formula; space group; system; functional; result
orthorhombic MgZn3O4; Amm2, no. 38; -; PBEsol; longest Mg bond length in the first coordination shell 1.994 Å
orthorhombic MgHg2ZnO4; Pmmm, no. 47; at 16 gigapascals; r2SCAN; "longest Mg bond length in the first coordination shell 2.246 Å; volumetric strain -8.326 %"
MgAg2; Immm; -0.75% uniaxial strain along [001]; LDA; "longest Mg bond length in the first coordination shell 3.024 Å; average transverse strain 0.303 %"